Calculated properties

| Compound | Symmetry | Theory | Result |
|---|---|---|---|
| BaLa$_3$Ni$_2$O$_8$ | #38 | r2SCAN+U shifted to the HSE06 gap | refractive index at long wavelengths 2.59; electronic permittivity 6.70; refractive index at 589 nm 1.99; birefringence at long wavelengths 0.576; birefringence at 589 nm 0.429; onset of direct absorption at 1 per μm 1.46 eV |
| K2NpBr6 | P-31m | r2SCAN+rVV10 shifted to the HSE06 gap | refractive index at long wavelengths 1.72; electronic permittivity 2.95; refractive index at 589 nm 1.76; birefringence at long wavelengths 0.016; birefringence at 589 nm 0.018; Abbe number 24 |